the gas-phase unimolecular decomposition of the CH2FCHF cation to CH2FCH + F⁺ (parent molecule: 1,2-difluoroethyl radical) was studied in ωB97M-V//ωB97X-D3(BJ) (remark: not checked against measurements; a ground state's spin is unsure), where its dissociation energy at 0 K equals 14.29 eV.
Within TASK, a Ga dangling bond (backed by two As and one O) with Mg in place of the Ga near the interface of Al2O3 on Ga-terminated GaAs(001) (0.7 Å below interface 1 on the GaAs side, top Al2O3/cation-terminated GaAs(001) interface) (remark: one site in one model; one charge is only metastable; the defect moves or rebonds away from this site; the same calculation in HSE06 missed its lab check) is found to have a thermodynamic charge-state transition energy (+2/+1) from the valence band top of GaAs of -0.13 eV, a thermodynamic charge-state transition energy (+2/0) from the valence band top of GaAs of -0.38 eV and a thermodynamic charge-state transition energy (+1/0) from the valence band top of GaAs of -0.64 eV.
Within DFT (r2SCAN), B hopping between interstitial positions in rhodium silicide RhSi [#62] (highest-lying saddle configuration for diffusion in 3D, boron neighboured by 4 Rh and 3 Si, host silicon dislodged from lattice sites) is found to have a partial charge on boron from Bader analysis of -0.29 e and a boron atomic volume V from Bader partitioning of 8.5 Å3.
The point defect Cl_i in tetragonal MgF2 was studied in hybrid DFT (HSE06) (remark: a lower state may be missing; the host's gap may be too narrow; this method missed its lab check), where its (+1/-1) charge transition level above the VBM equals 3.35 eV and its (+1/-1) charge transition level below the CBM equals 6.12 eV.
4H-SiC (P63mc) doped with phosphorus to 1.3×10²¹ cm⁻³ (2.78% of the silicon sites) (uncharged dopants in a regular array, each on a quasi-cubic site next to 4 carbon atoms, r2SCAN lattice as before doping, 3m symmetry at the dopant, SOC ignored) was studied in LAK on r2SCAN geometries (remark: the same calculation in HSE06 missed its lab check; another form is close in energy, and other methods may prefer it), where its computed host band gap change from the same number of free electrons alone (jellium countercharge, no dopant atoms) equals -0.034 eV, its optical mass of the pristine host at the same free-electron density with compensating jellium equals 0.454 m0 and its unscreened plasma energy ħω_p of the undoped host at the same electron density in jellium equals 2.02 eV.
Within optB88-vdW//r2SCAN+rVV10, the reaction Mo(CO)6 → Mo(CO)5* + CO at a full inhibitor layer of CF3COOH (bound by CF3COOH + OH* → C2O2F3* + H2O; 3.4 per nm²) on amorphous SiO2 with 4.1 OH/nm² (1.45 nm² periodic slab model) (remark: not checked against measurements; an unconfirmed saddle; one patch of a glass that a learned potential made; the slab has a lower form) is found to have a ΔETS (vs. separated reactants) of 0.86 eV, an ETS − EIS, with the adsorbed state as initial state (IS) of 1.60 eV and an increase in TS energy caused by the inhibitor, relative to the uninhibited surface, each at its best site of 0.72 eV.
Within r2SCAN+rVV10, an isolated B atom on a suspended pristine bilayer of hexagonal SiO2 (at the penetration transition state) is found to have a sheet deformation energy of 0.05 eV and a net spin magnetisation of 1 μ_B.
The reaction SiH2(NEt2)2 → SiH(NEt2)2* + H* (SiH2(NEt2)2 = bis(diethylamino)silane) on clean ruthenium (0001) surface (1.57 nm² periodic slab model) was studied in optB88-vdW//r2SCAN+rVV10 (remark: not checked against measurements), where its E(adsorbed products) − E(separated reactants) equals -3.69 eV.
the nickel silicide NiSi [#62] (MnP prototype, b < a < c setting, [011] tensile loading, other stresses relaxed to zero) was studied in DFT (r2SCAN) (remark: the structure may change to another form before the highest stress), where its energy relative to the unstrained structure at 15% tensile strain equals 91.2 meV per atom, its energy relative to the unstrained structure at 17.5% tensile strain equals 114.5 meV per atom, its energy relative to the unstrained structure at 18.8% tensile strain equals 127.9 meV per atom and its energy relative to the unstrained structure at 19.4% tensile strain equals 135.1 meV per atom.
A Ga atom (bonded to 4 O; 3.04 Å from the defect) at an O vacancy holding two H (charge +2; as one H on metal and a hydroxyl; the missing O was bonded to 2 In and 1 Ga; nearest metals Ga at 1.8 Å, In at 2.2 Å, In at 2.4 Å, Ga at 3.4 Å and Zn at 3.5 Å) in a-InGaZnO (In:Ga:Zn = 3:1:2) was studied in DFT (r2SCAN) (remark: not checked against measurements; a learned potential made the glass; without the cell's charged background, about 0.2 eV higher per unit of positive charge; with the core hole its sign may differ), where its initial-state Ga 1s core-level binding energy shift relative to the Ga average in the defect-free film equals 0.05 eV and its change in the atom's initial-state Ga 1s binding energy on introducing the defect equals 0.12 eV.
An O atom (bonded to 2 In and 1 Ga; 3.20 Å from the defect) at interstitial H (charge -1; as H on metal; nearest metals Ga at 1.8 Å, In at 1.9 Å, Ga at 2.7 Å, Zn at 3.0 Å and In at 3.1 Å) in amorphous InGaZnO4 was studied in LAK on r2SCAN geometries (remark: such values missed their lab check; a learned potential made the glass; usually not the lowest form at this charge), where its ¹⁷O quadrupole coupling constant (C_Q) equals 5.74 MHz.
A surface Al atom (bonded to 6 Ni and 2 Al, and to F of the adsorbate; 0.2 Å above the adsorbate-free surface's top heavy atom; one of 2 alike) beside intact adsorbed TiF4 on clean NiAl(110) surface (1.08 nm⁻² coverage) was studied in RPBE ΔSCF on r2SCAN+rVV10 geometries (remark: its lab check passed, but had no case like this; its calibration, in a metal, may not carry over), where its BE(Al 2p3/2) relative to the Fermi edge with single-line experimental calibration equals 73.02 eV.